DFT results

r²SCAN predicts that an O atom (bonded to 1 In, 1 Ga and 1 Zn; 3.02 Å from the defect) at an O vacancy holding one H (charge -1; as H on metal; the missing O was bonded to 1 In, 1 Ga and 1 Zn; nearest metals Zn at 1.7 Å, In at 1.9 Å, Ga at 2.3 Å, Ga at 2.6 Å and Ga at 3.1 Å) in amorphous InGaZnO4 (remark: not checked against measurements; a learned potential made the glass; it may ionize in a larger cell; metals trap two of the electrons, and in HSE06 such forms are almost never as stable as charge +1; without the cell's charged background, about 0.2 eV higher per unit of positive charge; with the core hole its sign may differ) has an initial-state O 1s binding-energy shift (relative to its element's mean in the defect-free film) of 0.34 eV and an initial-state O 1s binding-energy shift (relative to the same atom without the defect) of 0.28 eV.

r²SCAN predicts that an O atom (bonded to 1 In and 2 Ga; 3.98 Å from the defect) at an O vacancy holding one H (charge -1; as H on metal; the missing O was bonded to 1 In and 3 Ga; nearest metals Ga at 1.8 Å, Ga at 2.0 Å, In at 2.5 Å, Ga at 2.5 Å and Ga at 3.1 Å) in a-InGaZnO (In:Ga:Zn = 1:4:1) (remark: not checked against measurements; a learned potential made the glass; metals trap two of the electrons, and in HSE06 such forms are almost never as stable as charge +1; without the cell's charged background, about 0.2 eV higher per unit of positive charge; with the core hole its sign may differ) has an initial-state O 1s binding-energy shift (relative to its element's mean in the defect-free film) of 0.11 eV and an initial-state O 1s binding-energy shift (relative to the same atom without the defect) of -0.19 eV.

r²SCAN predicts that an O vacancy holding two H (charge 0) in gallium zinc oxide (amorphous, 1 Ga per 5 Zn) (remark: not checked against measurements; a learned potential made the glass; with the core hole its sign may differ; most sites include a lasting rearrangement of the glass) has an initial-state O 1s binding-energy shift (averaged over the O within 4 Å of the defect, relative to the same atoms without it, mean over 8 sites) of -0.04 eV, an initial-state O 1s binding-energy shift (averaged over the O within 4 Å of the defect, relative to the same atoms without it, lowest of 8 sites) of -0.29 eV, an initial-state O 1s binding-energy shift (averaged over the O within 4 Å of the defect, relative to the same atoms without it, highest of 8 sites) of 0.10 eV and a scatter (1σ) of the initial-state O 1s binding-energy shift (among 8 sites, each averaged over the O within 4 Å of the defect, relative to the same atoms without it) of 0.12 eV.

r²SCAN predicts that an O atom (bonded to 1 In and 2 Zn; 3.26 Å from the defect) at an O vacancy holding one H (charge +1; as H on metal; the missing O was bonded to 1 Ga and 2 Zn; nearest metals Ga at 1.8 Å, Zn at 1.9 Å, Zn at 2.1 Å, Zn at 2.9 Å and Ga at 3.3 Å) in a-InGaZnO (In:Ga:Zn = 2:1:3) (remark: not checked against measurements; a learned potential made the glass; without the cell's charged background, about 0.2 eV higher per unit of positive charge; with the core hole its sign may differ) has an initial-state O 1s binding-energy shift (relative to its element's mean in the defect-free film) of -0.77 eV and an initial-state O 1s binding-energy shift (relative to the same atom without the defect) of -0.09 eV.

r²SCAN predicts that an O atom (bonded to 1 In, 1 Ga and 1 Zn; 2.79 Å from the defect) at an O vacancy holding two H (charge 0; as two H on metals; the missing O was bonded to 1 In and 2 Ga; nearest metals Ga at 2.0 Å, In at 2.1 Å, Ga at 2.5 Å, In at 3.0 Å and Ga at 3.4 Å) in a-InGaZnO (In:Ga:Zn = 2:3:1) (remark: not checked against measurements; a learned potential made the glass; with the core hole its sign may differ) has an initial-state O 1s binding-energy shift (relative to its element's mean in the defect-free film) of -0.19 eV and an initial-state O 1s binding-energy shift (relative to the same atom without the defect) of -0.04 eV.

r²SCAN gives an O atom (bonded to 1 In and 2 Ga; 2.66 Å from the defect) at an O vacancy (charge 0; the missing O was bonded to 2 In and 2 Ga; nearest metals Ga at 1.3 Å, In at 1.9 Å, In at 2.2 Å, Ga at 2.6 Å and Ga at 3.6 Å) in amorphous In-Ga oxide (In:Ga = 1:1) (remark: not checked against measurements; a learned potential made the glass; with the core hole its sign may differ) an initial-state O 1s binding-energy shift (relative to its element's mean in the defect-free film) of -0.15 eV and an initial-state O 1s binding-energy shift (relative to the same atom without the defect) of -0.27 eV.

r²SCAN predicts that an O atom (bonded to 2 Ga and 2 Zn; 3.49 Å from the defect) at interstitial H (charge +1; as a hydroxyl; nearest metals Zn at 2.3 Å, Ga at 2.6 Å, Ga at 2.6 Å, Zn at 2.6 Å and Zn at 2.7 Å) in gallium zinc oxide (amorphous, 1 Ga per 1 Zn) (remark: not checked against measurements; a learned potential made the glass; without the cell's charged background, about 0.2 eV higher per unit of positive charge; with the core hole its sign may differ) has an initial-state O 1s binding-energy shift (relative to its element's mean in the defect-free film) of 0.52 eV and an initial-state O 1s binding-energy shift (relative to the same atom without the defect) of 0.26 eV.

r²SCAN gives an O atom (bonded to 4 In; 3.74 Å from the defect) at interstitial H (charge +1; as a hydroxyl; nearest metals Ga at 2.4 Å, Ga at 2.4 Å, Ga at 2.4 Å, In at 2.8 Å and In at 2.9 Å) in indium gallium oxide (amorphous, 2 In per 1 Ga) (remark: not checked against measurements; a learned potential made the glass; without the cell's charged background, about 0.2 eV higher per unit of positive charge; with the core hole its sign may differ) an initial-state O 1s binding-energy shift (relative to its element's mean in the defect-free film) of 0.24 eV and an initial-state O 1s binding-energy shift (relative to the same atom without the defect) of 0.16 eV.